Computed values

1T-SSeTi was studied in rev-vdW-DF2, where its average volume per atom equals 20.2 A^3/atom.